| Formula | System | Functional | Remark | Result |
|---|---|---|---|---|
| M-terbium tantalate | F-for-O substitution, at (0.16, 0.29, 0.66), Wyckoff 8f | HSE06 | 4f levels left out | transition level above valence band (+1/0) 4.76 eV; transition level below conduction band (+1/0) 0.94 eV; transition level above valence band (0/-1) 4.97 eV; transition level below conduction band (0/-1) 0.74 eV |
| fischesserite (AuAg<sub>3</sub>Se<sub>2</sub>) | Sm-for-Ag substitution | DD-RSH-CAM | further charges may be stable; 4f levels left out | transition level above valence band (+2/+1) 0.91 eV; transition level below conduction band (+2/+1) 0.03 eV; transition level above valence band (+1/0) 0.94 eV; transition level below conduction band (+1/0) 0.00 eV |